DFT results

## Al10NbTi (space group P312)
HSE06 results
computed band gap: 0.00 eV

## AcCuO6Te (space group P312)
PBEsol results
largest spin moment on one atom: 0.930 μB

## CdHg5S4Se2 (space group P1)
BEEF-vdW results
computed band gap: 1.12 eV

## AgPtRuTi (space group Pmmm)
BEEF-vdW results
computed band gap: 0.00 eV

## Ba2BiNbO6 (space group C2/m), +1.6% uniaxial deformation along [001]
PBEsol results
energy relative to the unstrained cell: 2.003 meV/atom
uniaxial stress, positive in tension: 2.596 GPa

## HfZrMn4 (space group F-43m)
HSE06 results
remark: doubtful
volume: 18.2 Å³/atom

## ZnBiAsSe (space group R3m), on the lattice of ZnInAsSe
optB88-vdW results
computed smallest direct gap: 0.707 eV

## C2GeSi11 (space group R3m), -2.4% uniaxial deformation along [0001]
SevenNet-0 (machine-learned potential) results
lowest optical phonon at the zone centre (negative if imaginary): 52.75 cm⁻¹

## MgGeAs2 (space group I-42d)
r2SCAN results
elastic constant C44: 42.06 GPa
Poisson's ratio (Hill average): 0.290
longitudinal speed of sound in a polycrystal: 4.891 km/s
transverse speed of sound in a polycrystal: 2.662 km/s
elastic Debye temperature: 303.8 K

## CaHg2Zn2Se5 (space group I-4m2)
HSE03 results
computed band gap: 1.20 eV

## Se3TeVW (space group P3m1)
rVV10 results
bulk modulus: 45 GPa

## CF2Y2 (space group P-3m1)
HSE06 results
computed band gap: 1.96 eV

## Br6Cu2Mo (space group R-3), biaxial ε∥ = +2.4%, (0001) plane
r2SCAN results
net magnetic moment: 0.22 μB/atom

## CaSe8Sr3 (space group P2), +0.8% uniaxial deformation along [001]
PBEsol results
energy relative to the unstrained cell: 0.135 meV/atom
uniaxial stress, positive in tension: 0.198 GPa

## Au8TiZr (space group P4/m)
r2SCAN results
volume: 17.5 Å³/atom

## InLiSeSnTe3 (space group P1)
PET-OMAD-S (machine-learned potential) results
lowest optical phonon at the zone centre (negative if imaginary): 40.81 cm⁻¹

## MgPt2ScY (space group I-4m2)
r2SCAN results
volume: 20.8 Å³/atom

## AgCuSi2Sr (space group I-4m2)
PBEsol results
lowest optical phonon at the zone centre (negative if imaginary): 90.50 cm⁻¹
resistivity from phonons at 300 K (in the basal plane): 12.66 μΩ cm
resistivity from phonons at 300 K (along c): 8.356 μΩ cm
electron-phonon coupling constant λ: 0.295
electrons' mean free path at 300 K: 12.80 nm

## CGeW2 (space group P63/mmc)
HSE06 results
lowest optical phonon at the zone centre (negative if imaginary): 57.38 cm⁻¹

## KCuCl2 (space group I-42d), +1.5% biaxial strain in the (001) plane
r2SCAN+D4 results
energy relative to the unstrained cell: 1.976 meV/atom
mean in-plane stress, positive in tension: 0.885 GPa

## Cu2STe3Y2 (space group Cm)
PBEsol results
mean distance from S to its nearest neighbour: 2.250 Å
mean distance from Te to its nearest neighbour: 2.587 Å

## VNi5 (space group C2/m)
PBEsol results
lowest optical phonon at the zone centre (negative if imaginary): 183.1 cm⁻¹

## ZnSe (space group Fm-3m)
r2SCAN+D3(BJ) results
density of states within about 0.2 eV of the Fermi level: 0.264 states/eV per atom
mean Fermi velocity: 4.315 10⁵ m/s
energy relative to the wurtzite structure: 291.5 meV/atom

## Cs2Na2HfSe3S (space group P1)
r2SCAN results
static dielectric constant: 7.2